First-principles data

OH-terminated α-cristobalite SiO₂(101), 4.9 single SiOH/nm², reaction O-Co(iPr-amd)* + H2O → O-Co(OH)* + HiPr-amd (co-reactant's ligand exchange; following O-H* + Co(iPr-amd)2 → O-Co(iPr-amd)* + HiPr-amd; the grafted Co is bonded to one O and one OH of the surface; iPr-amd = N,N'-diisopropylacetamidinato), 1.63 nm² cell by RPBE//r2SCAN+rVV10 (remark: r2SCAN+rVV10 missed its lab check on barriers; a lower path may exist; the reference surface isn't in its lowest form; the reference surface relaxed to a lower form) → forward reaction barrier from the adsorbed state 0.17 eV, apparent barrier referenced to separated reactants -0.11 eV, energy barrier of the reverse surface reaction, from adsorbed products 0.35 eV, overall energy barrier including desorption (largest rise from any state to a later one) 0.37 eV
β-Si3N4(0001) with 6.0 F and 6.0 NH per nm², etch step (*N)2SiF2 + FNO(g) → (*N)SiF3 + *N(NO) (FNO breaking the Si-N back bond; once the site has reacted with 1 HF; the site also has a dative bond to *NH2), 1.50 nm² cell by rev-vdW-DF2//r2SCAN+rVV10 (remark: r2SCAN+rVV10 missed its lab check on barriers; a lower path may exist) → ΔE‡ relative to the adsorbed reactants 0.64 eV, ΔE‡ measured from the separated reactants 0.36 eV, activation energy E_a of the reverse reaction from an intermediate 0.08 eV, E_a,overall (largest value of later-state energy minus earlier-state energy) 0.65 eV